First-principles data

| compound | case | method | remark | result |
|---|---|---|---|---|
| α-cristobalite SiO₂(101) with 4.9 ≡Si-OH per nm² (one OH per surface Si bearing it) | etch step (*O)2SiF2 + H(g) → (*O)SiHF2 + *O• (H• breaking the Si-O back bond, from the Si side; once the site has reacted with 1 HF), 1.63 nm² cell | transition-state theory on r²SCAN+rVV10 | this method missed its lab check on barriers; semilocal DFT tends to lower or remove radicals' barriers | log10 r (r in s⁻¹ per free site) from the gas phase at 1 Torr, 25 °C -32.7; log10 r (r in s⁻¹ per free site) from the gas phase at 1 Torr, 250 °C -16.4; log10 r (r in s⁻¹ per free site) from the gas phase at 1 Torr, 600 °C -7.8 |
| bare Si(100)-p(2×2) buckled-dimer surface | etch step CH3F(g) → CH3 (on 1 Si) + F (on 1 Si) (CH3F breaking its C-F bond), 1.18 nm² cell | transition-state theory on HSE06-D3(BJ)//r²SCAN+rVV10 | not checked against measurements | log10 r (r in s⁻¹ per free site) from the gas phase at 1 Torr, 25 °C 3.9; log10 r (r in s⁻¹ per free site) from the gas phase at 1 Torr, 250 °C 3.0; log10 r (r in s⁻¹ per free site) from the gas phase at 1 Torr, 600 °C 2.8; log10 k_ads→TS (s⁻¹) at 25 °C, adsorbed state as reactant 8.8; log10 k_ads→TS (s⁻¹) at 250 °C, adsorbed state as reactant 10.4; log10 k_ads→TS (s⁻¹) at 600 °C, adsorbed state as reactant 11.3 |